First-principles data

We ran ωB97M-V//r2SCAN+rVV10 on the reaction Ge2H6(g) + H* → GeH3* + GeH4(g) (exchange with a surface group; the molecule's Ge atom gives one of its own H atoms to the leaving group, and takes the surface's) at a surface Si atom on H-terminated Si(001)-(2×1) with a subsurface Ge neighbour (one atom, just below the reaction site) (lateral cell area of 2.36 nm²) (remark: not checked against measurements; the saddle covers only part of the step) and found that its activation barrier (from the adsorbed state) is 1.79 eV, its transition-state energy (relative to the separated reactants) is 1.29 eV, its reverse barrier (from the adsorbed products) is 1.63 eV and its overall barrier (largest rise from any state to a later one, desorption included) is 1.79 eV.
When the reaction C2H3O* + H2 → C2H4O + H* at a full inhibitor layer of acetic acid (bound by AcOH → C2H3O* + O* + ½ H2; 3.9 per nm²) on bare Mo(110) surface (slab cell with a surface area of 1.54 nm²) is calculated with rev-vdW-DF2//r2SCAN+rVV10 (remark: r2SCAN+rVV10 missed its lab check on layers' densities and losses), the activation barrier (from the adsorbed state) is 0.36 eV, the transition-state energy (relative to the separated reactants) is 0.28 eV, the reaction energy (from the separated reactants to the adsorbed products) is -0.36 eV, the reaction energy (from the separated reactants to the separated products) is 0.94 eV, the reaction energy (from the separated reactants to the separated products, with the surface annealed) is 0.81 eV and the desorption energy of the gaseous product is 1.30 eV.
We ran rev-vdW-DF2//r2SCAN+rVV10 on the reaction H2(g) + CH3* → H* + CH4(g) (exchange with a surface group; the molecule's H atom bonds to the surface group's C atom, and the rest of the molecule stays on the surface) at a surface Ga atom on otherwise bare GaP(001)(2×4) mixed-dimer surface (H* on an P next to the site, 2.36 nm² cell) (remark: not checked against measurements) and found that its activation barrier (from the adsorbed state) is 1.78 eV, its transition-state energy (relative to the separated reactants) is 1.72 eV, its reverse barrier (from the adsorbed products) is 2.18 eV and its overall barrier (largest rise from any state to a later one, desorption included) is 1.78 eV.
When the reaction C3H9Si* + H2 → C3H10Si + H* at a full inhibitor layer of (dimethylamino)trimethylsilane (bound by SiMe3(NMe2) + H* → SiC3H9* + C2H7N; 2.5 per nm²) on a-HfO₂ (6.7 OH/nm²) (slab cell with a surface area of 1.19 nm²) is calculated with rev-vdW-DF2//r2SCAN+rVV10 (remark: r2SCAN+rVV10 missed its lab check on layers' densities and losses; one patch of a glass that a learned potential made), the activation barrier (from the adsorbed state) is 2.41 eV, the transition-state energy (relative to the separated reactants) is 2.28 eV, the reaction energy (from the separated reactants to the adsorbed products) is 0.80 eV, the reaction energy (from the separated reactants to the separated products) is 1.23 eV and the desorption energy of the gaseous product is 0.44 eV.
We ran r2SCAN+rVV10 on the etch step (*Ge)2(*GeH)GeH + HBr(g) → (*Ge)2GeHBr + *GeH2 (HBr breaking the Ge-Ge dimer bond) on (100) germanium with a 2×1 dimer reconstruction and every dimer atom singly H-terminated (1.28 nm² slab model) (remark: this method missed its lab check on barriers; a lower path may exist) and found that its activation barrier (from the adsorbed state) is 1.16 eV, its transition-state energy (relative to the separated reactants) is 0.99 eV, its reverse barrier is 1.72 eV and its overall barrier (largest rise from any state to a later one) is 1.16 eV.
We ran r2SCAN+rVV10 on the reaction Si-H* + AlMe3 → Si-AlMe2* + CH4 (ligand exchange on a hydrogen-ended surface) on H-saturated Si(100)-(2×1) dimer surface, one H per dimer atom (lateral cell area of 1.18 nm²) (remark: not checked against measurements) and found that its activation barrier (from the adsorbed state) is 0.90 eV, its transition-state energy (relative to the separated reactants) is 0.41 eV, its reverse barrier (from the adsorbed products) is 1.32 eV and its overall barrier (largest rise from any state to a later one, desorption included) is 0.90 eV.
We ran optB88-vdW//r2SCAN+rVV10 on the reaction HfCl4 → HfCl3* + Cl* on bare Pt(111) (1.07 nm² cell) (remark: r2SCAN+rVV10 missed its lab check on barriers; its electronic state is in doubt) and found that its activation barrier (from the adsorbed state) is 0.29 eV and its transition-state energy (relative to the separated reactants) is -1.23 eV.
When the reaction Ga (adatom) + Al (top layer) → Ga (top layer) + Al (adatom) (an adatom's exchange into the top layer) on bare AlN(10-10) (lateral cell area of 1.23 nm²) is calculated with rev-vdW-DF2//r2SCAN+rVV10 (remark: not checked against measurements), the activation barrier is 2.42 eV and the reverse barrier is 0.67 eV.